Calculated properties

r²SCAN gives Sc2NiIn2Sn4 (No. 65) a Fermi-level density of states of 0.44 per eV per atom. r²SCAN+rVV10 gives Y6PdTe2 (No. 189) a Fermi-level density of states of 0.84 per eV per atom. r²SCAN predicts that W2Mn3Si (R-3m) has a Fermi-level density of states of 0.56 per eV per atom. r²SCAN predicts that IrSnBi (No. 216) has a Fermi-level density of states of 0.58 per eV per atom. r²SCAN+rVV10 gives AuGeSe3 (No. 12) a Fermi-level density of states of 0.39 per eV per atom. r²SCAN predicts that Ca2Ni2Ir (No. 15) has a Fermi-level density of states of 0.60 per eV per atom. r²SCAN predicts that Zr3RuCu2 (No. 164) has a Fermi-level density of states of 0.75 per eV per atom. r²SCAN gives W2Rh2Pt (No. 15) a Fermi-level density of states of 0.67 per eV per atom. r²SCAN predicts that La4Co2In5 (No. 10) has a Fermi-level density of states of 0.65 per eV per atom. r²SCAN predicts that Ba2Pt4AuAs3 (No. 115) has a Fermi-level density of states of 0.43 per eV per atom. r²SCAN predicts that V3Co7 (No. 12) has a Fermi-level density of states of 0.69 per eV per atom. r²SCAN predicts that Mg3Au2Zn4 (No. 12) has a Fermi-level density of states of 0.32 per eV per atom. r²SCAN gives Ca2LaIr9 (R-3m) a Fermi-level density of states of 0.94 per eV per atom. r²SCAN gives Ni2IrSi (No. 69) a Fermi-level density of states of 0.57 per eV per atom. r²SCAN predicts that Pd4Au2Al (No. 1) has a Fermi-level density of states of 0.34 per eV per atom. r²SCAN predicts that Rh5PdAl4 (P4/mmm) has a Fermi-level density of states of 0.48 per eV per atom. r²SCAN gives TaNb2Ge6 (No. 21) a Fermi-level density of states of 0.45 per eV per atom. r²SCAN gives Hf4Mn3Co (No. 10) a Fermi-level density of states of 0.73 per eV per atom. r²SCAN gives Sr2Cu2Sn (No. 71) a Fermi-level density of states of 0.26 per eV per atom. r²SCAN predicts that Ta2Mn3Ge (P63/mmc) has a Fermi-level density of states of 0.75 per eV per atom. r²SCAN gives Cu4ScSe4 (No. 121) a Fermi-level density of states of 0.54 per eV per atom. r²SCAN predicts that Hf6NiRu5 (No. 71) has a Fermi-level density of states of 0.23 per eV per atom. r²SCAN gives LaGaSi (No. 109) a Fermi-level density of states of 0.26 per eV per atom. r²SCAN gives Sc3Zn3Al2 (Cmcm) a Fermi-level density of states of 0.64 per eV per atom. r²SCAN gives AgZnIn2 (Amm2) a Fermi-level density of states of 0.30 per eV per atom. r²SCAN predicts that Hf2Ir5Pt (No. 55) has a Fermi-level density of states of 0.48 per eV per atom. r²SCAN predicts that Mg2Rh3Sn (No. 65) has a Fermi-level density of states of 0.26 per eV per atom. r²SCAN+rVV10 gives Ge2Te2S (No. 36) a Fermi-level density of states of 0.38 per eV per atom. r²SCAN gives V12Rh3Pt (No. 47) a Fermi-level density of states of 0.72 per eV per atom. r²SCAN+rVV10 gives YAuTe2 (No. 38) a Fermi-level density of states of 0.18 per eV per atom. r²SCAN gives RbCr4TiSe8 (No. 12) a Fermi-level density of states of 0.15 per eV per atom. r²SCAN gives CaPd2Zn10 (No. 69) a Fermi-level density of states of 0.35 per eV per atom.